{"compound": "Cs3Ce2DyS6", "space_group": "C2/m", "method": "r²SCAN+rVV10", "formation energy [eV per atom]": -2.14}
{"compound": "SrSn(AsO4)2", "space_group": "C2/m, No. 12", "method": "DFT (r2SCAN)", "formation energy [eV per atom]": -1.90}
{"compound": "Au8Sn3", "space_group": "C2/m, No. 12", "method": "DFT (r2SCAN)", "formation energy [eV per atom]": -0.02}
{"compound": "BaCoNpO6", "space_group": "P312, No. 149", "method": "r²SCAN+U", "formation energy [eV per atom]": -2.34}
{"compound": "Ti6CrGa5", "space_group": "Immm", "method": "DFT (r2SCAN)", "formation energy [eV per atom]": -0.43}
{"compound": "Ni2As3", "space_group": "R-3c", "method": "DFT (r2SCAN)", "formation energy [eV per atom]": -0.20}
{"compound": "Ta5Fe4Ru", "space_group": "P4/mmm", "method": "DFT (r2SCAN)", "formation energy [eV per atom]": -0.13}
{"compound": "Pt5CuZn6", "space_group": "Cmmm, No. 65", "method": "DFT (r2SCAN)", "formation energy [eV per atom]": -0.55}
{"compound": "Zr4BS3", "space_group": "Cmmm, No. 65", "method": "DFT (r2SCAN)", "formation energy [eV per atom]": -1.55}
{"compound": "Sr3Fe2CmO8", "space_group": "Amm2", "method": "r²SCAN+U", "formation energy [eV per atom]": -2.66}
{"compound": "RaMg2Sb2", "space_group": "P-3m1, No. 164", "method": "r²SCAN+rVV10", "formation energy [eV per atom]": -0.90}
{"compound": "Rb4Pa3PuSe8", "space_group": "R-3m", "method": "r²SCAN+rVV10", "formation energy [eV per atom]": -1.62}
{"compound": "NaTlCO3", "space_group": "C2/m, No. 12", "method": "DFT (r2SCAN)", "formation energy [eV per atom]": -1.53}
{"compound": "Ti2CrNiRh2Al2", "space_group": "P-4m2, No. 115", "method": "DFT (r2SCAN)", "formation energy [eV per atom]": -0.74}
{"compound": "CaMg7Zn5", "space_group": "Imm2, No. 44", "method": "DFT (r2SCAN)", "formation energy [eV per atom]": -0.13}
{"compound": "TlAg2(CO3)2", "space_group": "P-1", "method": "DFT (r2SCAN)", "formation energy [eV per atom]": -0.94}